monoclinic HfPtS₂Se₂ in Pm, No. 6, two-dimensional structure, thickness of 2 layers by HSE06@PBE (remark: doubtful) => ionization potential 6.25 eV
hexagonal ScAu₃ in P6₃/mmc, No. 194, neutral gold vacancy, 24-atom simulation cell by LAK => DOS near EF (about ±0.4 eV) 0.471 states/eV per atom
monoclinic Ga₂PAs in C2, No. 5, neutral gallium vacancy (next to 2 As and 2 P), 36-atom cell, chemical potentials of the pure elements by DFT (PBEsol) (remark: doubtful: it includes the strain energy of another functional's geometry) => defect formation energy 3.72 eV
Ta2V3CN4 in I4/mmm, (110) surface, 4.2 Å film by DFT (PBEsol) => avg. NN distance rNN 2.045 Å, distance between the top and bottom atomic planes of the slab 2.357 Å, min. internuclear distance 1.993 Å
trigonal K₂PtC₂ in P3̄m1, No. 164 by rSCAN => calculated widest DOS gap near the Fermi level EF 1.097 eV, calculated electronic gap between occupied and empty levels 1.097 eV
corundum-type In₂O₃ in R3̄c, No. 167, (0001) slab, 9.8 Å thick by PBE+rVV10L => ionization potential 6.45 eV [expt.: In2O3 (Ia-3): ionisation energy = 8.15 eV]
CuSe in P63/mmc, (10-10) surface, 6.7 Å film by SevenNet-0 (machine-learned potential) => surface energy per unit area 0.25 J/m^2
trigonal Hf₃ZrS₈ in P3̄m1, No. 164, two-dimensional structure, thickness of 2 layers by WC => orientationally averaged effective hole mass (harmonic average) 0.247 m_e
HfWC, film with its surfaces parallel to the (112̄0) planes, about 8 Å thick, with niobium in place of the outermost hafnium by DFT (PBEsol) => work function 3.76 eV
monoclinic HfTiCl₈ in P2, No. 3, neutral chlorine vacancy (site 4 of 4), 30-atom cell, chemical potentials of the pure elements by DFT-LDA (remark: doubtful: it includes the strain energy of another functional's geometry) => defect formation energy 3.68 eV
A15 Ti₃Ir in Pm3̄n, No. 223, iron incorporated on the iridium sublattice, on 1 of 8 sublattice sites by DFT (PBE) => lattice constant a 5.005 Å, avg. dopant–NN distance (12 neighbors) 2.771 Å, atomic volume change ΔΩ/Ω0 -0.619 %
Ti, film with its surfaces parallel to the (0001) planes, about 12 Å thick, with tantalum in place of the outermost titanium by WC => DOS near EF (about ±0.2 eV) 1.622 states/eV per atom
orthorhombic CdZnF₄ in Cmmm, No. 65 by DFT (PBE) => calculated Eg 2.96 eV
CuAl3 in Pm-3m, (111) surface, 6.7 Å film by SevenNet-0 (machine-learned potential) => surface energy per unit area 0.55 J/m^2
rhombohedral Li₂RhPtGa₄ in R3̄m, No. 166, (101̄0) slab, 3.8 Å thick by DFT (PBE) => avg. NN distance rNN 2.544 Å, distance between the top and bottom atomic planes of the slab 3.815 Å, min. internuclear distance 2.435 Å
cubic Sr₂CuAsO₆ in Fm3̄m, No. 225, tin incorporated on the arsenic sublattice, on 1 of 4 sublattice sites by DFT (PBE) => DOS near EF (about ±0.4 eV) 0.524 states/eV per atom